formula & space group & case & functional & vibrational energy ħω of P in the fixed host (lowest of three modes) [meV] & vibrational energy ħω of P in the fixed host (middle of three modes) [meV] & vibrational energy ħω of P in the fixed host (highest of three modes) [meV] \\
\hline
Ta2N & P-31m & interstitial P, most stable site, P takes a site of N and pushes that atom out, P next to 6 Ta, host N displaced off the lattice sites & DFT (r2SCAN) & 59 & 60 & 63 \\
TiSi2 (titanium disilicide) & Cmcm & diffusion of interstitial P, at rest P takes a site of Si and pushes that atom out, at the highest saddle for diffusion in three dimensions, P next to 5 Si and 4 Ti, host Si displaced off the lattice sites & DFT (r2SCAN) & 36 & 36 & 51 \\